When monoclinic In2Al2Se3S3 [C2, monoclinic] is calculated with RPBE (remark: doubtful: it includes the strain energy of another functional's geometry), the alloy formation enthalpy from the R32 parent compounds InAlS3 and InAlSe3 is 7.470 meV/atom.